Computed values

diffusion of the Co vacancy along the coincidence interface of Si-terminated CoSi2(111) with N-terminated wurtzite AlN(000-1), matched at 9:13 surface cells, rotated by 13.9°, AlN strained by 0.7% and 0.7% / PBEsol (remark: the same calculation in r2SCAN missed its lab check; an idealized interface) / E_seg relative to the same defect in bulk CoSi2 (negative = bound): -1.08 eV